Simulation summary

* CoCp(CO)2 adsorbed on fluorinated wurtzite ZnO(10-10), with 11.9 F per nm², associative (non-dissociative) adsorption at 0.75 nm⁻²: ωB97M-V//r²SCAN+rVV10 (remark: not checked against measurements; the surface is metastable, as it has a lower form; a bond of the surface opens) adsorption energy (negative if bound) -1.28 eV
* atomic N adsorbed on Ni-terminated δ-Ni2Si(100) (axes b < a < c): r²SCAN+rVV10//rev-vdW-DF2 (remark: the same calculation in rev-vdW-DF2 missed its lab check) formation energy (against NH3(g) and H2(g)) 0.92 eV
* AlH2(acac) adsorbed on Al/Co-terminated CoAl(110), acac: acetylacetonate: RPBE//rev-vdW-DF2 (remark: the same calculation in rev-vdW-DF2 missed its lab check on binding energies; some starts fell apart, so it may be short-lived) harmonic free energy of adsorption at 10 Pa (200 °C) -1.13 eV, harmonic free energy of adsorption at 10 Pa (300 °C) -0.85 eV, harmonic free energy of adsorption at 10 Pa (400 °C) -0.58 eV
* interstitial H in a non-crystalline In-Ga-Zn mixed oxide (In:Ga:Zn = 4:2:3 by moles of metal), sample #1 (168 atoms), Fermi level at the CBM, relative to ½H$_2$: DD-PBE0 (remark: a learned potential made the glass; not checked against measurements) formation energy at the most stable site (charge +1) -0.92 eV, formation energy at the most stable site (charge -1, counting only the hydride at -1) 0.56 eV, formation energy at the most stable site (charge -1, as a hydroxyl beside two trapped electrons) 0.47 eV
* amorphous InGaZnO4 (cooled at 270 K/ps), Ga atom (neighbours O at 1.80, 1.83 and 1.90 Å; H at 1.58 Å; nearest metal In at 2.95 Å; 1.58 Å from the defect) at an O vacancy holding one H (charge +1; as H on metal; the missing O was bonded to 2 In and 1 Ga; nearest metals Ga at 1.9 Å, In at 2.1 Å, In at 2.5 Å, Ga at 3.5 Å and In at 3.5 Å): r²SCAN ΔSCF (remark: not checked against measurements; a learned potential made the glass; without the cell's charged background, about 0.2 eV higher per unit of positive charge) core-level Ga 2p binding-energy shift (relative to its element's mean in the defect-free film) 0.12 eV
* solid Zr(C14H18Si2)(NEt2)2 (C14H18Si2 has SMILES C[Si]1(C)c2ccc[c-]2[Si](C)(C)c2ccc[c-]21), molecular crystal, space group P21/c, 4 formula units per primitive cell: PBE0-D4//rev-vdW-DF2 (remark: the same calculation in rev-vdW-DF2 missed its lab check on differences between like compounds) static sublimation energy (no vibrations) 119.5 kJ/mol, sublimation enthalpy at 298 K (estimated as the static energy minus 2RT) 114.5 kJ/mol, D4 dispersion part of the static sublimation energy 145.3 kJ/mol
* O(2×1)/Mo(110) with threefold-hollow adsorption at θ_O = 0.5, Si atom (bonded to 3 H and N; Si-N 1.75 Å) of intact adsorbed trisilylamine, adsorption density 0.89 nm⁻²: PBEsol ΔSCF on r²SCAN+rVV10 geometries (remark: its lab check passed, but had no case like this; at best metastable, as a reacted form is lower) core-level Si 2p3/2 binding energy (from the Fermi level, calibrated to one measured line) 101.14 eV
* gas-phase dissociative ionization e⁻ + BCl2(SMe) → BCl2 + SMe⁺ + 2 e⁻: B2GP-PLYP-D3(BJ)//ωB97X-D3(BJ) (remark: not checked against measurements) thermochemical threshold energy at 0 K 13.52 eV